Compound  Space group  System  Method  Result
Ag4 Au4 Sn1  I4/mmm, No. 139  V_Au⁰ center, 27-atom cell  r2SCAN  D(E) averaged from about 0.4 eV below to about 0.4 eV above EF 0.271 states/eV per atom
SrMg2Pd  Cmcm  -  PBEsol  D(E) averaged from about 0.4 eV below to about 0.4 eV above EF 0.548 states/eV per atom
Si3 Y2  C2/m, No. 12  -  mBEEF  D(E) averaged from about 0.4 eV below to about 0.4 eV above EF 0.272 states/eV per atom
Ca2 Co3 O8  C2/m, No. 12  Fe_Co center (site 1 of 2), 1 in 6  r2SCAN  D(E) averaged from about 0.4 eV below to about 0.4 eV above EF 0.314 states/eV per atom; spin polarisation in the vicinity of the Fermi level -94.74 %; net spin magnetization integrated over the cell 7 μ_B; maximum atom-resolved spin moment 2.334 μ_B
Si1 Ti3  Pm-3n, No. 223  -  r2SCAN  D(E) averaged from about 0.4 eV below to about 0.4 eV above EF 1.348 states/eV per atom
Ga1 Hg2 V1  P4/mmm, No. 123  -  LDA  D(E) averaged from about 0.4 eV below to about 0.4 eV above EF 0.860 states/eV per atom
Ba1 Mg1 Zn2  R-3m, No. 166  Ag_Mg center, 12.5% Ag  r2SCAN+SOC  D(E) averaged from about 0.4 eV below to about 0.4 eV above EF 0.655 states/eV per atom
TaCo2Ni  P4/mmm  neutral Co vacancy, 32-atom cell  r2SCAN+rVV10  D(E) averaged from about 0.4 eV below to about 0.4 eV above EF 0.408 states/eV per atom; spin polarisation in the vicinity of the Fermi level -57.98 %; net spin magnetization integrated over the cell 5.866 μ_B; maximum atom-resolved spin moment 0.774 μ_B